DFT results

bare θ-TaN(0001), Ta termination, ordered monolayer of the amine C6H7N (R-NH2 → RNH2*, R = phenyl), grafting density 3.84 molecules/nm², 2 per simulation cell by r2SCAN+rVV10 on rev-vdW-DF2 geometries (remark: not checked against measurements; the uncoated surface has a lower, rebuilt form; a ring has leant over, and binds through its carbons) -> SAM formation energy per molecule vs the unfunctionalized surface and gas-phase precursor (negative if exothermic) -2.61 eV
bare (111)-oriented platinum surface, ordered monolayer of the carboxylic acid C19H38O2 (R-COOH → RCOO* + ½ H2, R = octadecyl), grafting density 5 molecules/nm², 1 per simulation cell by BEEF-vdW on rev-vdW-DF2 geometries (remark: not checked against measurements) -> SAM formation energy per molecule vs the unfunctionalized surface and gas-phase precursor (negative if exothermic) -0.85 eV, Φ_bare 5.92 eV
bare (111)-oriented silver surface, ordered monolayer of the phosphonic acid C6H7O3P (R-PO(OH)2 → RPO3H* + ½ H2, R = phenyl), grafting density 4.63 molecules/nm², 2 per simulation cell by rev-vdW-DF2 (remark: not checked against measurements) -> SAM formation energy per molecule vs the unfunctionalized surface and gas-phase precursor (negative if exothermic) -1.47 eV, monolayer formation energy per unit area from the uncoated surface and the gas (negative if favourable) -6.8 eV/nm², Φ_bare 4.78 eV
Al2O3(0001) (α phase, clean surface), ordered monolayer of the carboxylic acid C7H5F9O2 (R-COOH → RCOO* + H*, R = 1H,1H,2H,2H-perfluorohexyl, H* on a surface anion), grafting density 2.56 molecules/nm², 1 per simulation cell by r2SCAN+rVV10 on rev-vdW-DF2 geometries (remark: not checked against measurements; includes a rearrangement of the surface) -> SAM formation energy per molecule vs the unfunctionalized surface and gas-phase precursor (negative if exothermic) -2.91 eV
bare (111)-oriented rhodium surface, ordered monolayer of the phosphonic acid C2H7O3P (R-PO(OH)2 → RPO3H* + ½ H2, R = ethyl), grafting density 4.02 molecules/nm², 1 per simulation cell by optB88-vdW on rev-vdW-DF2 geometries (remark: not checked against measurements) -> SAM formation energy per molecule vs the unfunctionalized surface and gas-phase precursor (negative if exothermic) -1.81 eV
bare Al(111), ordered monolayer of the thiol C11H24OS (R-SH → RS* + ½ H2, R = 11-hydroxyundecyl), 3.63 molecules per nm², 1 per cell by r2SCAN+rVV10 on rev-vdW-DF2 geometries (remark: not checked against measurements; a thicker slab binds a little more weakly) -> SAM formation energy per molecule vs the unfunctionalized surface and gas-phase precursor (negative if exothermic) -2.14 eV
pristine (110) surface of rutile GeO2, ordered monolayer of the phosphonic acid C12H27O3P (R-PO(OH)2 → RPO3H* + H*, R = dodecyl, H* on a surface anion), grafting density 2.8 molecules/nm², 1 per simulation cell by r2SCAN+rVV10 on rev-vdW-DF2 geometries (remark: not checked against measurements; sensitive to the slab's thickness) -> SAM formation energy per molecule vs the unfunctionalized surface and gas-phase precursor (negative if exothermic) -4.33 eV
bare (0001)-oriented cobalt surface, ordered monolayer of the thiol C12H10S (R-SH → RS* + ½ H2, R = biphenyl-4-yl), grafting density 3.81 molecules/nm², 2 per simulation cell by rev-vdW-DF2 (remark: not checked against measurements) -> SAM formation energy per molecule vs the unfunctionalized surface and gas-phase precursor (negative if exothermic) -2.36 eV, monolayer formation energy per unit area from the uncoated surface and the gas (negative if favourable) -9.0 eV/nm², Φ_bare 5.23 eV